compound & functional & remark & energy barrier for the surface reaction from the adsorbed initial state [eV] & saddle-point energy with respect to the gaseous reactant [eV] \\
\hline
bond scission of adsorbed SiHCl$_{3}$ that gives SiHCl$_{2}$* and Cl* on ruthenium (0001) & r2SCAN+rVV10//rev-vdW-DF2 & the same calculation in rev-vdW-DF2 missed its lab check; it probably has a faster way to split; the saddle is mainly another motion than the bond's breaking; further bonds break past the saddle & 0.19 & -0.64 \\